crystal, system, method, remark, segregation energy from the ninth atomic layer to the top atomic layer (negative if favourable) [eV], segregation energy from the ninth atomic layer to the third atomic layer (under a dimer row) (negative if favourable) [eV], segregation energy from the ninth atomic layer to the fourth atomic layer (under a dimer row) (negative if favourable) [eV]
"Si(001)-2×1, clean, simulated with four surface dimers per cell", "neutral Te atom on Si's site, 1.18 nm² surface cell", HSE06-D3(BJ)//r2SCAN+rVV10, r2SCAN+rVV10 missed its lab check; includes a rearrangement of the surface; its electronic state is in doubt, -3.54, -1.01, -1.36